Computed values

Compound; Space group; Case; Functional; Result; expt.
(10-10)-oriented Ta2NbN3 surface; P-62m; 18.0 Å film; SevenNet-0 (machine-learned potential); surface formation energy 1.9 J/m2; -
(010)-oriented ordered Sc0.4In0.4Al0.2N surface; Imm2; 4.6 Å film; DFT-PBE; conduction band minimum below the vacuum level 3.3 eV; -
Sc2InGa3N6; Pm; substitutional aluminum on the gallium site (Al_Ga) (site 3 of 3), 1 in 6; DFT-PBEsol; "lattice parameter a 5.353 Å; lattice parameter b 3.103 Å; lattice parameter c 7.562 Å; average distance from the impurity site to the 6 nearest atoms 2.105 Å; atomic volume change ΔΩ/Ω0 -0.906 %"; -
BaSrTiNbO6; Pmmm; -; MACE-MPA-0 (machine-learned potential); formation energy -3.1 eV atom⁻¹; -
zinc-blende AlP; F-43m; (110) surface, 15.5 Å film; DFT-PBEsol; surface formation energy 1.0 J/m2; -
(11-20)-oriented wurtzite cadmium(II) telluride surface; P63mc; 9.2 Å film; DFT-PBEsol; conduction band minimum below the vacuum level 3.7 eV; CdTe (F-43m): electron affinity = 4.2 eV
3R-tungsten disulphide; -; -; PBE+D3(BJ); "lattice parameter a 3.157 Å; lattice parameter c 18.12 Å; density ρ 7.894 g/cc; ⟨dNN⟩ 2.407 Å; avg. interlayer spacing 6.041 Å"; a = 3.149, c = 18.434 Å (3R), density = 7.73 g/cm³ (3R)
Ti3Co3GeSi2; P-62m; -; PET-OMat-S (machine-learned potential); "elastic constant C44 110.5 GPa; isotropic Poisson ratio (VRH) 0.283; longitudinal sound velocity vl (polycrystalline) 6.776 km s⁻¹; polycrystalline shear wave velocity 3.727 km s⁻¹; Debye temperature derived from elastic moduli 522.2 K"; -
In3Al2GaN6; P31m; -; HSEsol; theoretical band gap 1.9 eV; -
BiSbTe3; P21/m; nanosheet, 1 layer; PBEsol+D3(BJ); E_vac − E_VBM 5.0 eV; -
ordered Cs0.75Rb0.25H; Pm-3m; -; DFT-PBEsol; "hole effective mass (harmonic mean over directions) 0.600 m0; GH 7.74 GPa; Hill-averaged Young's modulus 18.67 GPa; maximum phonon frequency at Γ (simulation cell) 523.7 cm-1; ΔH_mix relative to RbH (Fm-3m) and CsH (Fm-3m) 7.815 meV/atom"; -
(110)-oriented CsCl-type ruthenium monosilicide surface; -; 12.5 Å film; SCAN; WF 5.0 eV; -